Calculated properties

formula, space group, system, theory, remark, result
bare Mo(110), -, "Hf atom (in C6H18HfN3; bonded to 3 N, and to 2 Mo of the surface) of the adsorbed product of the step Hf(NMe2)4 → Hf(NMe2)3* + NMe2*, coverage 0.89 per nm²", RPBE ΔSCF on r2SCAN+rVV10 geometries, "its lab check passed, but had no case like this; its calibration, in a metal, may not carry over; the product may have lower forms; less sure for a transition metal in a compound", "Hf 4f7/2 BE (vs. EF, one-point calibration to experiment) 14.86 eV"
β-Si3N4, P63/m, "vacancy of Si, charge -3, spin 1/2, about Cs symmetry, nucleus: Si with 4 N at 1.66 to 1.74 Å, 1.66 Å from the atom with the most spin", HSE, -, site spin magnetisation (Voronoi-cell integration) 0.005 electrons; Ns↑ − Ns↓ in the atom's PAW sphere -0.003 electrons; net p-electron spin within the atom's projector augmented-wave sphere -0.005 electrons; d-projected spin magnetization within the atom's PAW sphere 0.008 electrons
rutile tin dioxide, "P42/mnm, No. 136", "nitrogen replacing oxygen (NO), charge +3, spin 1, about C1 symmetry, nucleus: Sn with 4 O at 1.92 to 2.07 Å and 1 N at 2.22 Å, 2.22 Å from the atom with the most spin", DD-PBE0 on HSE06 geometries, this charge is never the stable one, site spin magnetisation (Voronoi-cell integration) 0.022 electrons
amorphous phase of In-Ga-Zn-O with 1:4:1 cation stoichiometry, -, "O atom (bonded to 1 In and 2 Ga; to 1 In, 2 Ga and 1 Zn without the defect; 3.48 Å from the defect) at interstitial H (charge +1; as a hydroxyl; nearest metals In at 2.4 Å, Ga at 2.5 Å, Ga at 2.6 Å, Ga at 2.8 Å and Ga at 3.0 Å)", LAK on r2SCAN geometries, such values missed their lab check; a learned potential made the glass, oxygen-17 quadrupolar coupling C_Q 5.26 MHz
hydrogen loss from adsorbed CH3NCH2 (CH3NCH2* → CH3NCH* + H*) on the Si/Ti-terminated C54-TiSi2(131) slab with bulk axes a < b < c, -, -, rev-vdW-DF2, not checked against measurements, reaction energy at infinite separation of the adsorbed species 0.11 eV
C on O's site in a stack of amorphous Al2O3 between Mo(110) electrodes, -, "7.9 angstrom from the electrode's outer atomic plane at interface no. 1, inside non-crystalline Al2O3, bonding partners 3 Al, 8.9×10¹³ per square centimetre", LAK, one site in one model; includes another atom's leaving its site, "charge state q(EF = EF,electrode) 0.00 e"
amorphous phase of In-Ga-Zn-O with 1:1:2 cation stoichiometry, -, "Zn atom (neighbours O at 1.92, 1.97 and 2.04 Å; H at 1.67 Å; nearest metal In at 3.07 Å; 1.67 Å from the defect) at an O vacancy holding one H (charge -1; as H on metal; the missing O was bonded to 3 In and 1 Zn; nearest metals Zn at 1.9 Å, In at 2.2 Å, In at 2.6 Å, In at 3.1 Å and Zn at 3.7 Å)", HSE06 ΔSCF on r2SCAN geometries, "not checked against measurements; a learned potential made the glass; metals trap two of the electrons, and in HSE06 such forms are almost never as stable as charge +1; includes a lasting rearrangement of the glass; without the cell's charged background, about 0.2 eV higher per unit of positive charge", ΔEB(Zn 2p) with respect to the pristine-film Zn average 0.34 eV
superlattice of alternating (001) layers of anatase TiO2 and GeO2, -, "period of 2 + 2 cation planes, relaxed to zero stress, P21/m symmetry, axes a ≤ b referred to the ideal anatase cell", LDA, the same calculation in PBEsol on the r2SCAN+rVV10 structure missed its lab check, aa component of the electronic dielectric tensor 5.32; optical dielectric constant along the b axis 5.31; optical dielectric constant along the c axis 5.10
Si(111) with a single fluorine atom chemisorbed on each first-layer silicon atom, -, "etch step (*Si)3SiF + MeOH(g) → (*Si)3Si(OCH3) + HF(g) (MeOH replacing F), simulation box with 1.15 nm² in-plane area", r2SCAN+rVV10, -, ZPE correction to Ea (adsorbed state → TS) -0.05 eV; transition-state ZPVE relative to that of the separated reactants 0.02 eV; ZPE(adsorbed reactant state) − ZPE(separated reactants) 0.07 eV; ΔE_ZPE (separated reactants → separated products) -0.06 eV
hydroxylated (-111) surface of monoclinic HfO2 with 2.3 terminal and 2.3 bridging OH groups per nm², -, "C atom (bonded to 2 H, C and Zn) of intact adsorbed ZnEt2, 0.76 nm⁻² coverage", HSE06 ΔSCF on r2SCAN+rVV10 geometries, "its lab check passed, but had no case like this", "C 1s BE (vs. E_vac of the adsorbate-free surface, one-point calibration to experiment) 288.37 eV"
tetragonal (P4mm) BaTiO3(001) sandwiched between short-circuited Rh(001) electrodes, -, "17 cation planes thick, ending in BaO, fcc Rh strained to fit the film, abrupt single-domain model", RPBE on r2SCAN+rVV10 geometries, the same calculation in HSE06 missed its lab check; a band edge may be pinned at the Fermi level, Φn (P pointing away from the interface) 0.28 eV; electron barrier Φe at the interface with positive bound polarization charge 0.62 eV; EF − EV at the interface that the polarisation points away from 1.64 eV; Φp (P pointing toward the interface) 1.30 eV
amorphous phase of In-Ga-Zn-O with 4:2:3 cation stoichiometry, -, "O atom (bonded to 1 In, 1 Ga and 1 Zn; 3.53 Å from the defect) at an O vacancy (charge +2; the missing O was bonded to 2 In and 1 Ga; nearest metals In at 2.3 Å, In at 2.3 Å, Ga at 2.4 Å, Zn at 2.6 Å and Zn at 3.4 Å)", HSE06 on r2SCAN geometries, such values missed their lab check; a learned potential made the glass, oxygen-17 quadrupolar coupling C_Q 6.50 MHz